Calculated properties

[DFT (r2SCAN)] Sc4AsS3 (Cmmm, #65): states at the Fermi level = 0.46 per eV per atom
[DFT (r2SCAN)] RuRhP (Pnma, #62): states at the Fermi level = 0.49 per eV per atom
[DFT (r2SCAN)] Ti8C4ON3 (R-3m, #166): states at the Fermi level = 0.36 per eV per atom
[DFT (r2SCAN)] Mg8In3Sn2 (Cmmm, #65): states at the Fermi level = 0.25 per eV per atom
[DFT (r2SCAN)] LaTi2Ir2 (I4/mmm): states at the Fermi level = 0.96 per eV per atom
[DFT (r2SCAN)] YRuZn (Pnma, #62): states at the Fermi level = 0.55 per eV per atom
[DFT (r2SCAN)] PtSe2 (Cmcm, #63): states at the Fermi level = 0.30 per eV per atom
[DFT (r2SCAN)] HfNiRh2 (P4/mmm, #123): states at the Fermi level = 0.76 per eV per atom
[DFT (r2SCAN)] BaSr3In2 (Pmc21): states at the Fermi level = 0.57 per eV per atom
[DFT (r2SCAN)] SrB6 (Pm-3m, #221): states at the Fermi level = 0.009 per eV per atom
[DFT (r2SCAN)] ScCu6Al6 (Immm): states at the Fermi level = 0.24 per eV per atom
[DFT (r2SCAN)] YPd5S (P4/mmm): states at the Fermi level = 0.56 per eV per atom
[DFT (r2SCAN)] ZrFeZn (Imma, #74): states at the Fermi level = 0.70 per eV per atom
[DFT (r2SCAN)] Sr2Au3GaSn4 (P-4m2, #115): states at the Fermi level = 0.32 per eV per atom
[DFT (r2SCAN)] Ca2AgAu2Zn (Ibam, #72): states at the Fermi level = 0.49 per eV per atom
[DFT (r2SCAN)] PrCr2Al20 (Fd-3m, #227): states at the Fermi level = 0.42 per eV per atom
[DFT (r2SCAN)] La3Au3Ga (C2/m): states at the Fermi level = 0.88 per eV per atom
[DFT (r2SCAN)] CoPtGe4 (R-3m): states at the Fermi level = 0.23 per eV per atom
[DFT (r2SCAN)] LaMg3Ru (P2_1/m, #11): states at the Fermi level = 0.57 per eV per atom
[DFT (r2SCAN)] Mg8PdZn3 (P2, #3): states at the Fermi level = 0.34 per eV per atom
[DFT (r2SCAN)] CrMnRu4 (Amm2): states at the Fermi level = 0.86 per eV per atom
[DFT (r2SCAN)] TaW7 (R-3m, #166): states at the Fermi level = 0.35 per eV per atom
[DFT (r2SCAN)] VRh2Cu (Fm-3m, #225): states at the Fermi level = 0.25 per eV per atom
[DFT (r2SCAN)] LaSi3 (P63/mmc): states at the Fermi level = 0.34 per eV per atom
[DFT (r2SCAN)] Zr2PS (R3m, #160): states at the Fermi level = 0.68 per eV per atom
[r2SCAN+U] Tl2AgNpBr8 (P2/m): states at the Fermi level = 0.50 per eV per atom
[DFT (r2SCAN)] HfZrPd4Ga2 (P-6m2): states at the Fermi level = 0.58 per eV per atom
[r2SCAN+U] Ca3YMn4O12 (Pm, #6): states at the Fermi level = 0.11 per eV per atom
[DFT (r2SCAN)] MgTi5Mn4 (P4/mmm): states at the Fermi level = 0.57 per eV per atom
[DFT (r2SCAN)] Ag5InSn (C2/c, #15): states at the Fermi level = 0.27 per eV per atom
[DFT (r2SCAN)] TaVCr (Imma, #74): states at the Fermi level = 0.44 per eV per atom
[DFT (r2SCAN)] CuRhVS4 (Imma): states at the Fermi level = 0.42 per eV per atom